Simulation summary

| crystal | space group | system | theory | result |
|---|---|---|---|---|
| Nd2MgGe2 | P4/mbm, tetragonal | face: (0 0 1) | a learned potential, on slabs that it relaxed and DFT didn't | weighted surface energy ⟨γ⟩ from the Wulff construction (slabs optimised with an ML potential, not with DFT) 1.32 J/m²; relative area of the predominant {hkl} family on the equilibrium crystal shape (ECS), from MLIP-optimized slabs without DFT reoptimization 39 %; Wulff shape flatness (MLIP-relaxed slabs, no DFT relaxation) 1; elongation of the Wulff construction from slabs optimized with a machine learning interatomic potential but not with DFT 1.11; Wulff shape sphericity (MLIP-relaxed slabs, no DFT relaxation) 0.96; A({001})/A_total in the Wulff construction (slabs relaxed by MLIP only, not DFT) 1 % |
| Ba2SrNiNb2O9 | P-3m1, trigonal | - | a learned potential, on slabs that it relaxed and DFT didn't | weighted surface energy ⟨γ⟩ from the Wulff construction (slabs optimised with an ML potential, not with DFT) 1.23 J/m²; relative area of the predominant {hkl} family on the equilibrium crystal shape (ECS), from MLIP-optimized slabs without DFT reoptimization 45 %; Wulff shape flatness (MLIP-relaxed slabs, no DFT relaxation) 1.13; elongation of the Wulff construction from slabs optimized with a machine learning interatomic potential but not with DFT 1; Wulff shape sphericity (MLIP-relaxed slabs, no DFT relaxation) 0.95 |
| KBa3Hf2TaO10 | P4/mmm, tetragonal | - | a learned potential, on slabs that it relaxed and DFT didn't | weighted surface energy ⟨γ⟩ from the Wulff construction (slabs optimised with an ML potential, not with DFT) 0.78 J/m²; relative area of the predominant {hkl} family on the equilibrium crystal shape (ECS), from MLIP-optimized slabs without DFT reoptimization 58 %; Wulff shape flatness (MLIP-relaxed slabs, no DFT relaxation) 2.69; elongation of the Wulff construction from slabs optimized with a machine learning interatomic potential but not with DFT 1; Wulff shape sphericity (MLIP-relaxed slabs, no DFT relaxation) 0.75 |
| AlTiO3F | P42/m | - | a learned potential, on slabs that it relaxed and DFT didn't | weighted surface energy ⟨γ⟩ from the Wulff construction (slabs optimised with an ML potential, not with DFT) 0.59 J/m²; relative area of the predominant {hkl} family on the equilibrium crystal shape (ECS), from MLIP-optimized slabs without DFT reoptimization 84 %; Wulff shape flatness (MLIP-relaxed slabs, no DFT relaxation) 1; elongation of the Wulff construction from slabs optimized with a machine learning interatomic potential but not with DFT 3.62; Wulff shape sphericity (MLIP-relaxed slabs, no DFT relaxation) 0.72 |